Computed values

Task: estimate the rev-vdW-DF2 result for the surface reaction AlI$_{3}$(ads) → AlI$_{2}$(ads) + I(ads) on Al/Rh-terminated RhAl(110) initially covered with PF$_{3}$ at 3.0 per nm² (1.01 nm² cell) (remark: this method missed its lab check on clean surfaces' barriers; the layer rearranges into a higher form than its reference, and a lower one may exist; no saddle, as the path falls straight to the products).
Answer: energy of the proposed path's top relative to the gas-phase reactant -2.49 eV

Q: What does optB88-vdW//rev-vdW-DF2 give for the reaction Ti(CH3)2Cp2* → Ti(CH3)Cp2* + CH3* on Si-terminated C54-TiSi2(111) precovered with 5.5 I per nm² (1.82 nm² cell) (remark: the same calculation in rev-vdW-DF2 missed its lab check on clean surfaces' barriers; any barrier to entering the layer is left out; no saddle, and the path may rise further)?
A: The energy of the proposed path's top relative to the gas-phase reactant is -0.58 eV.

Task: estimate the optB88-vdW//rev-vdW-DF2 result for the reaction SiBr3N(CH3)2* → SiBr2N(CH3)2* + Br* on Sc/Si-terminated ScSi(010) (axes c < a < b) (remark: the same calculation in rev-vdW-DF2 missed its lab check; it probably has a faster way to split; no saddle, as the path falls straight to the products; a reactant or product has no intact minimum; further bonds break past the saddle).
Answer: energy of the proposed path's top relative to the gas-phase reactant -1.64 eV

Task: estimate the r²SCAN+rVV10//rev-vdW-DF2 result for the reaction Co(tmeda)Cl2* → Co(tmeda)Cl* + Cl* on Co/Si-terminated CoSi(100) precovered with 2.6 N(CH3)2 per nm² (1.56 nm² cell, tmeda: tetramethylethylenediamine) (remark: the same calculation in rev-vdW-DF2 missed its lab check on clean surfaces' barriers; the energy of spin polarization is rev-vdW-DF2's; any barrier to entering the layer is left out; no saddle was found on the path; the slab's lower magnetic state isn't used).
Answer: energy of the proposed path's top relative to the gas-phase reactant -1.34 eV

Task: estimate the optB88-vdW//rev-vdW-DF2 result for the reaction Ru(chd)(CO)3* → Ru(cyclo[CH2CHCHCHCHCH])(CO)3* + H* on Ru(10-15) precovered with 1.2 chd per nm² (1.69 nm² cell, chd: 1,3-cyclohexadiene) (remark: the same calculation in rev-vdW-DF2 missed its lab check on clean surfaces' barriers; no saddle, as the path falls straight to the products).
Answer: energy of the proposed path's top relative to the gas-phase reactant -3.38 eV

Q: What does r²SCAN+rVV10//rev-vdW-DF2 give for the reaction AlH3(N(CH3)3)* → AlH3* + N(CH3)3* on Al-terminated Al3Ti(110) precovered with 3.6 N(CH3)2 per nm² (1.4 nm² cell) (remark: the same calculation in rev-vdW-DF2 missed its lab check on clean surfaces' barriers; getting through the layer probably has a higher barrier; no saddle, as the path falls straight to the products; the top lies below the separated reactants or products)?
A: The energy of the proposed path's top relative to the gas-phase reactant is -0.79 eV.

Task: estimate the r²SCAN+rVV10//rev-vdW-DF2 result for *AlHF$_{2}$ → *AlHF + *F over Ir(111) (remark: the same calculation in rev-vdW-DF2 missed its lab check; no saddle was found on the path; the top lies below the separated reactants or products).
Answer: energy of the proposed path's top relative to the gas-phase reactant -2.01 eV

Task: estimate the optB88-vdW//rev-vdW-DF2 result for SiH$_{4}$* dissociation into SiH$_{3}$* and H* on Si-terminated NbSi$_{2}$(10$\bar{1}$2) with 9.1 preadsorbed Cl atoms per nm² (1.53 nm² cell) (remark: the same calculation in rev-vdW-DF2 missed its lab check on clean surfaces' barriers; the layer has a lower arrangement that the search missed; the surface itself rearranges; the layer rearranges into a higher form than its reference, and a lower one may exist; the search may have missed a lower arrangement of the layer; may include a further rebuilding of the surface; the barrier may be far too high, as the top wasn't joined to the reactant; any barrier to entering the layer is left out; no saddle, as the path falls straight to the products).
Answer: energy of the proposed path's top relative to the gas-phase reactant 0.40 eV

Task: estimate the rev-vdW-DF2 result for Al(C$_{2}$H$_{5}$)$_{2}$I* → Al(C$_{2}$H$_{5}$)$_{2}$* + I* on the Al-terminated D0₂₃ ZrAl$_{3}$(110) surface (remark: this method missed its lab check; no saddle, as the path falls straight to the products; a reactant or product has no intact minimum; further bonds break past the saddle).
Answer: energy of the proposed path's top relative to the gas-phase reactant -1.75 eV

Task: estimate the r²SCAN+rVV10//rev-vdW-DF2 result for the reaction RuCl2(CO)3* → RuCl(CO)3* + Cl* on Al-terminated RuAl(100) precovered with 1.9 CH3CH(CH2)CH3 per nm² (1.07 nm² cell) (remark: the same calculation in rev-vdW-DF2 missed its lab check on clean surfaces' barriers; no saddle was found on the path).
Answer: energy of the proposed path's top relative to the gas-phase reactant -4.41 eV

Task: estimate the r²SCAN+rVV10//rev-vdW-DF2 result for MoO$_{2}$Cl$_{2}$* → MoO$_{2}$Cl* + Cl* on Mo(321) precovered with 7.2 CH$_{3}$/nm² (1.11 nm² cell) (remark: the same calculation in rev-vdW-DF2 missed its lab check on clean surfaces' barriers; the barrier may be too high, as the path starts above the reactants' lowest state; the layer rearranges into a higher form than its reference, and a lower one may exist; the search may have missed a lower arrangement of the layer; no saddle was found on the path).
Answer: energy of the proposed path's top relative to the gas-phase reactant -3.77 eV